Calculated properties

BiScCa (space group #139), (0 0 1)-oriented surface; r²SCAN; γ_surf 0.43 J/m²
CdMgLi₂P₂ (space group #122); HSE; calculated minimum direct energy gap 2.07 eV; calculated E_gap with SO coupling 2.06 eV
NiAl2 (space group Fm-3m), (111) surface, no spin; r²SCAN; γ_surf 1.53 J/m²
half-Heusler SnPtTi; r²SCAN; K0 151 GPa
Mg3Au2Zn (space group Cmmm); r²SCAN; calculated VBM–CBM gap 0.00 eV
double perovskite AgCs₂AsCl₆, (1 1 1)-oriented surface; r2SCAN+rVV10 (remark: may be polar); γ_surf 0.46 J/m²
Ta₂Mn₄O₉ (space group #165); r²SCAN; volume per atom 11.6 Å3/atom
La7Pt5 (space group C2/m); r²SCAN; intrinsic resistivity at 300 K 121.3 μΩ-cm
Al₃ErSrSiO₃N₄ (space group #186), (11-20)-oriented surface; r²SCAN (remark: 4f levels left out); valence band maximum below the vacuum level 5.35 eV
Ni₃LiO₄ (space group #12), start: HSE06; spin-polarised G0W0@HSE06; HSE06+G0W0 offset of the lowest empty d level above the conduction band minimum 0.00 eV
Pd3P2S8 (space group P-3m1); r²SCAN; high-frequency dielectric constant ε∞ (r2SCAN) 6.45
W18O49 (space group P2/m); r²SCAN; K0 213 GPa